Simulation summary

crystal & space group & system & theory & remark & result \\
\hline
Na$_{3}$NiO$_{3}$ & P$\bar{1}$ & - & r2SCAN & - & largest atomic magnetic moment 1.80 μ_B; magnetisation μ$_{0M}$ 0.00 T; energy by which FM order is favored over the best competing order -3 meV per magnetic atom \\
Y$_{4}$SnN$_{3}$ & P6$_{3}$/mmc & - & r2SCAN & - & mean atomic volume 17.7 A^3/atom \\
Hf$_{2}$NbIn & Cmcm & - & r2SCAN+rVV10 & - & spectral bandwidth of optical hyperbolicity 0.00 eV; chroma C* 2; color coordinate L* 75; a* (redness/greenness) 2; CIELAB yellow-blue coordinate b* -1; smallest eigenvalue of the plasma frequency tensor 2.86 eV \\
MgCdSeS & P3m1 & - & Boltzmann equation in r2SCAN+rVV10 & - & coherence fraction κ$_{C}$/(κ$_{P}$ + κ$_{C}$) at 300 K from r2SCAN BTE calculations 0.71 %; ratio of maximum to minimum directional lattice thermal conductivity at 300 K from the Boltzmann transport equation with the r2SCAN functional 1.45; lattice contribution to the thermal conductivity along the least conducting axis at 300 K, calculated by solving the BTE with the r²SCAN functional 6.96 W/(m·K); mean ratio of phonon line width to phonon frequency at 300 K (DFT-BTE, r2SCAN) 1.49 %; mean phonon thermal conductivity κ$_{ph}$ at 300 K calculated using r2SCAN with van der Waals corrections 9 W/(m·K) \\
Cu$_{2}$MoO$_{5}$ & C2/m & - & r2SCAN+U & - & mean atomic volume 13.4 A^3/atom \\
GdTiTaO6 & P312 & temperature: 300 & HSE06 & - & four-phonon scattering rate normalized to the total rate for heat-carrying phonons at 300 K (BTE at the HSE06 level) 15.6 %; mean free path above which phonons carry half of the heat at 300 K (Boltzmann transport, HSE06) 8.1 nm \\
Ti$_{6}$GeC$_{4}$As & P$\bar{6}$m2 & - & r2SCAN & - & ρ$_{calc}$ 5.46 g/cm3; energy relative to competing phases 2 meV per atom; cohesive energy per atom 6.42 eV per atom; DOS at E$_{F}$ 0.36 per eV per atom \\
ZnGa$_{2}$GeN$_{4}$ & I$\bar{4}$2m & - & r2SCAN, of the electrons alone, at long wavelengths & - & double refraction 0.005; index of refraction 2.358 \\
NbFeSb & F-43m & - & r2SCAN+rVV10 & - & net magnetization 0.00 μB per atom \\
Zr$_{3}$GeSi & Cmmm & - & r2SCAN+rVV10 & - & ΔH$_{f}$ -0.93 eV per atom \\
Cs$_{2}$LiTbCl$_{6}$ & Fm$\bar{3}$m & - & HSE06, without spin-orbit coupling & 4f levels left out & calculated bandgap of the photodiode absorber 6.39 eV \\
Hf3TiN4 & Pm-3m & - & r2SCAN & - & net magnetization 0.00 μB per atom \\
NaCaTiTaO$_{6}$ & Pc & - & r2SCAN+rVV10 & - & net magnetization 0.00 μB per atom \\
alpha-PbO2-type GeO$_{2}$ & Pbcn & - & HSE06 with spin-orbit coupling & - & signed inversion gap at the HSE06 level (positive if normal, negative if inverted) 3.90 eV; SOC-included electronic gap at the HSE06 level 3.90 eV; HSE06 topologically non-trivial gap 0.00 eV \\
FeAlSi & Cmce & - & r2SCAN & - & bulk elastic modulus 111 GPa \\
BiInS$_{3}$ & P2$_{1}$/m & - & vdW-DF-cx & - & mean atomic volume 24.6 A^3/atom \\